Cd2GeSe4 (space group I-42m) / TASK / conduction-band effective mass: 0.27 m_0
MgCd4Zn2Te7 (space group Imm2) / MACE-MPA-0 (machine-learned potential) / atomic volume: 34.4 Å^3/atom
ordered Cd0.5Zn0.5O (space group I-42d) / MACE-MPA-0 (machine-learned potential) / atomic volume: 14.5 Å^3/atom
Nb2MoO8 (space group Cmm2), P = 7.5 GPa / r2SCAN / a: 3.734 Å / lattice parameter b: 20.40 Å / c: 3.875 Å / density: 4.609 g/cc / mean NN distance: 1.838 Å / shortest Mo nearest-neighbour distance: 1.712 Å
Pd2PtCd2Se8 (space group C2/m) / vdW-DF / average DOS within approximately ±0.4 eV of the Fermi level: 0.321 states/eV per atom
SnWSSe3 (space group Pm) / PBEsol (remark: doubtful: it includes the strain energy of another functional's geometry) / formation energy from the elements: -0.31 eV atom⁻¹
MnFe4Pt3Pd4 (space group Pmmm), shear strain of +3% between the [100] and [010] directions / PBEsol+DMFT (remark: not the ground state) / largest screened d-shell local moment in the paramagnetic phase: 3.871 μ_B / maximum equal-time d-shell moment: 3.982 μ_B
MgAl2HfO6 (space group R3) / HSE06+BSE / electron–hole binding energy of the lowest direct excitonic state: 0.828 eV / lowest bright exciton energy: 6.251 eV / RI at 589 nm (incl. excitons): 1.945
Ge3NbO8 (space group Cmmm), on the lattice of Hf3NbO8 / WC / calculated bandgap: 0.00 eV
C24H22N2O4 (space group P-1), P = 1.5 GPa / GLLB-SC (remark: doubtful) / harmonic mean of the directional hole effective masses: 2.231 m_0
C4H5N2O3P (space group P21/c), P = 2 GPa / HSE06+D3(BJ) / conduction-band effective mass: 2.08 m_0
Ga3AlBP5 (space group R3m) / BLYP (remark: doubtful: it includes the strain energy of another functional's geometry) / formation energy from the elements: -0.34 eV atom⁻¹
In2GaYN4 (space group Amm2) / r2SCAN / conduction-band effective mass: 0.11 m_0
HP-clinoenstatite MgSiO3, shear strain of +1.8% between the [001] and [010] directions / CHGNet 0.3.0 (machine-learned potential) / energy relative to the unstrained structure: 0.761 meV/atom / σ_shear: 1.319 GPa
Pb2H3Cl (space group P-3m1) / PBEsol (remark: without LO-TO splitting) / highest phonon wavenumber at q = 0 (without LO–TO splitting): 856 cm^-1
V2Pd (space group Cmcm) / PET-OMAD-S (machine-learned potential) / formation energy from the elements: -0.13 eV atom⁻¹
CoPtAl2 (space group P21), +0.75% uniaxial strain along [100] / PBEsol / atomic volume: 13.3 Å^3/atom
Ba2LaRuO6 (space group P-1) / LDA / net spin moment: 0.29 μB/atom
epsilon-NbN (space group P63/mmc), at 1.5 GPa, started as P63/mmc / rSCAN / average DOS within approximately ±0.2 eV of the Fermi level: 0.556 states/eV per atom
Hf4AuGeC2 (space group P-6m2) / r2SCAN / atomic volume: 16.1 Å^3/atom
ordered PbS0.8Se0.2 (space group I4/m) / LDA (remark: doubtful: the gap is so narrow that the bands may be inverted) / harmonic mean of the directional hole effective masses: 0.095 m_0
Mn3Fe3Pt2Ni2 (space group P4mm) / HSE03 / net spin moment: 2.29 μB/atom
Ru11Si5 (space group Pm-3m) / PBEsol+DMFT / largest screened d-shell local moment in the paramagnetic phase: 0.614 μ_B / maximum equal-time d-shell moment: 1.641 μ_B / mass enhancement m*/m: 1.478
Sc2FeZn4Ge2 (space group I4/mmm), ferromagnetic (101) planes stacked antiferromagnetically / HSE06 / calculated bandgap: 0.00 eV
Ag2Cu3Al5 (space group Cm) / r2SCAN / atomic volume: 15.2 Å^3/atom
MnPd5As (space group P4/mmm) / v2-sregTM (remark: not the ground state) / calculated bandgap: 0.00 eV
Gd3Ni6Ge2 (space group Im-3m) / PBE+U / a: 8.897 Å
Cs2Pb2STe2 (space group C2/m) / MACE-MPA-0+D3(BJ) (machine-learned potential) / atomic volume: 43.2 Å^3/atom
Ti10ON (space group P-1), under uniaxial strain of +2% in the [001] direction, other dimensions fixed / LDA / calculated bandgap: 0.00 eV
RbAuF6 (space group R-3) / evGW0@r²SCAN / calculated minimum direct energy gap: 7.524 eV
Ti3CrSe8 (space group P-3m1) / LDA / average DOS within approximately ±0.4 eV of the Fermi level: 0.382 states/eV per atom / electron spin polarization in an energy window around E_F: 38.43 % / highest spin moment of any atom: 2.682 μ_B
SnH2F2 (space group C2/c), P = 4 GPa / r²SCAN+D3(BJ) / atomic volume: 10.1 Å^3/atom